{"compound": "gas-phase dissociative ionization e⁻ + SnMe3(SiCl3) → SnMe3 + SiCl3⁺ + 2 e⁻", "method": "ωB97M-V//ωB97X-D3(BJ)", "remark": "not checked against measurements", "thermochemical threshold energy at 0 K [eV]": 10.81}
{"compound": "Al(CH₃)₃Cl adsorbate on Mo(321)", "method": "r2SCAN+rVV10//rev-vdW-DF2", "remark": "the same calculation in rev-vdW-DF2 missed its lab check; some starts fell apart, so it may be short-lived", "formation energy (against Al(s), CH4(g), HCl(g) and H2(g)) [eV]": -1.83}
{"compound": "bare Cu(111) surface", "system": "RuO4 adsorbed on a full inhibitor layer of butylphosphonic acid (bound by BuPO3H2 → PC4H10O3* + ½ H2; 5.4 per nm²), less one molecule per cell,, supercell area of 1.48 nm²", "method": "transition-state theory on optB88-vdW//r2SCAN+rVV10", "remark": "not checked against measurements; it binds more strongly between the inhibitors; the adsorbed precursor is ionized, so this holds only at about one per cell; the reference layer relaxed to a lower form; with estimated vibrations", "Arrhenius activation energy of molecular desorption (250 °C) [eV]": 0.68, "log10 of the rate constant of molecular desorption in s⁻¹ (150 °C)": 7.3, "log10 of the rate constant of molecular desorption in s⁻¹ (250 °C)": 8.9, "log10 of the rate constant of molecular desorption in s⁻¹ (350 °C)": 9.9}
{"compound": "β-Si₃N₄(0001) with OH and NH coverages of 6.0 and 6.0 nm⁻²", "system": "recoil ejection of Si(OH) from the surface, 22.09 eV center-of-mass recoil of Si(OH) along the outward normal, with its Si atom 1.31 Å below the highest atom and 3 Si-N bonds to the substrate, cell area 1.50 nm², T = 0 K, one trajectory", "method": "r2SCAN molecular dynamics", "kinetic energy of the Si(OH) along the normal (at 59.42 fs) [eV]": 3.43, "kinetic energy of the Si(OH) along the normal (at 72.65 fs) [eV]": 2.94, "kinetic energy of the Si(OH) along the normal (at 87.98 fs) [eV]": 2.49}
{"compound": "amorphous Al2O3 with 7.2 OH per nm²", "system": "reaction O-H* + Mo(PhEt)2 → O-Mo(PhEt)(PhEt·H)* (Mo(PhEt)2 = bis(ethylbenzene)molybdenum) at a full inhibitor layer of aniline (bound by aniline + OH* → C6H6N* + H2O; 4.5 per nm²), 1.11 nm² cell", "method": "HSE06-D3(BJ)//r2SCAN+rVV10", "remark": "not checked against measurements; a structure isn't fully relaxed; a surface atom is drawn up, over an unknown barrier; crowded by its periodic images; from a constrained structure, not a true saddle; one patch of a glass that a learned potential made; the slab has a lower form", "activation barrier (from the adsorbed state) [eV]": 9.86}
{"compound": "transition state for gas-phase ligand exchange between SiCl(CH₃)₃ and Zn(C₂H₅)₂ to give Si(CH₂CH₃)(CH₃)₃ and Zn(C₂H₅)Cl", "system": "S = 0 pathway", "method": "ωB97X-D3(BJ)", "magnitude of the imaginary frequency [cm-1]": 196, "Si-Zn distance (additional bond between the two reactants) [Å]": 2.72, "Si-Zn Mayer bond order (additional bond between the two reactants)": 0.14, "total Hirshfeld charge on the first reactant's atoms [e]": -0.05}
{"compound": "gaseous ScH(NHMe)2", "system": "name: hydridobis(methylamido)scandium", "method": "CCSD(T)//ωB97X-D3(BJ)", "remark": "not checked against measurements", "vertical ionization energy [eV]": 8.66, "adiabatic ionization energy (the cation is rearranged) [eV]": 6.74, "adiabatic electron affinity [eV]": 0.31, "anion vertical detachment energy [eV]": 0.61}
{"compound": "amorphous In-Ga-Zn oxide (In:Ga:Zn = 1:3:6)", "system": "Zn atom (bonded to 5 O; 3.71 Å from the defect) at an O vacancy holding one H (charge -1; as H on metal; the missing O was bonded to 1 Ga and 2 Zn; nearest metals Ga at 1.5 Å, Zn at 1.7 Å, Zn at 1.8 Å, Zn at 2.7 Å and Ga at 3.3 Å)", "method": "r²SCAN", "remark": "not checked against measurements; a learned potential made the glass; metals trap two of the electrons, and in HSE06 such forms are almost never as stable as charge +1; without the cell's charged background, about 0.2 eV higher per unit of positive charge; with the core hole its sign may differ", "initial-state Zn 1s binding-energy shift (relative to its element's mean in the defect-free film) [eV]": -0.28, "initial-state Zn 1s binding-energy shift (relative to the same atom without the defect) [eV]": 0.01}